Calculated properties

With PBEsol, we obtain for NbRh2Zn in I4/mmm, #139 ([001], [110] shear strain component = +5.4%) a density of states within about 0.2 eV of the Fermi level of 0.389 states/eV per atom, a mean Fermi velocity of 5.519 10⁵ m/s, an energy relative to the unstrained cell of 14.37 meV/atom and a shear stress of 5.913 GPa.